First-principles data

Compound & Symmetry & Functional & Remark & Formation energy [eV per atom] \\
\hline
NbO$_{10}$SnZr$_3$ & #160 & r2SCAN meta-GGA & - & -3.09 \\
Pt2S3Te & C2/m & rMS-RPBEl & doubtful: it includes the strain energy of another functional's geometry & -0.26 \\
Ir$_7$Sn & #225 & DFT (PBEsol) & - & 0.02 \\
MgB2GeO6 & R-3 & TPSS & - & -2.33 \\
Mg4ZnCdSe6 & C2 & r2SCAN meta-GGA & - & -1.15 \\
C$_5$Ti$_4$W & #160 & r2SCAN meta-GGA & - & -0.30 \\
AlCuIrNi & #47 & MS-B86bl & - & -0.40 \\
MgPbS$_2$ & #59 & DFT (PBEsol) & - & -0.90 \\
CSiWZr & #160 & DFT (PBEsol) & - & -0.38 \\
BaBi2S6 & P-31m & HSE06 hybrid DFT & doubtful: it includes the strain energy of another functional's geometry & -0.32 \\
Al8PAs4Sb3 & R3m & PET-MAD-S 1.6 (machine-learned potential) & - & -0.45 \\
Ga$_5$NiTaTi & #123 & WC & doubtful: it includes the strain energy of another functional's geometry & -0.21 \\